Computed values

harmonic transition-state theory on RPBE//rev-vdW-DF2 predicts that the reaction Al(Me-amd)(CH3)2* → Al(Me-amd)(CH3)* + CH3* on Ru(10-11) (Me-amd: N,N'-dimethylacetamidinate) (remark: the saddle is mainly another motion than the bond's breaking) has a log10 of the forward rate constant in s⁻¹ at 200 °C of 11.2, a log10 of the forward rate constant in s⁻¹ at 300 °C of 11.4, a log10 of the forward rate constant in s⁻¹ at 400 °C of 11.6, a base-10 logarithm of the per-site reverse rate constant in s⁻¹ at 300 °C and unit coverages of 1.8 and a log10 of the reactive uptake coefficient per gas-surface collision at T = 300 °C of -7.4.

harmonic transition-state theory on r2SCAN+rVV10//rev-vdW-DF2 gives the reaction MoO2Br2* + B* → MoO2Br* + BBr* on Mo(321) (remark: the same calculation in rev-vdW-DF2 missed its lab check on barriers; the saddle has no imaginary mode on a rigid slab; close to its periodic image, so may depend on the cell's size; the barrier may be too low, as DFT didn't follow the whole path) a log10 of the forward rate constant in site⁻¹ s⁻¹ at 200 °C and unit coverages of -4.8, a log10 of the forward rate constant in site⁻¹ s⁻¹ at 300 °C and unit coverages of -1.8, a log10 of the forward rate constant in site⁻¹ s⁻¹ at 400 °C and unit coverages of 0.3 and a base-10 logarithm of the per-site reverse rate constant in s⁻¹ at 300 °C and unit coverages of 2.8.